At the HSE06 level, a vacancy of Hf next to a vacancy of O in HfO2 (space group Pca21) (remark: v_Hf–v_O(-4) may not be converged) shows a metastable transition level ε(−4/−5) measured from the VBM of 5.82 eV and a metastable transition level ε(−4/−5) measured down from the CBM of 0.27 eV.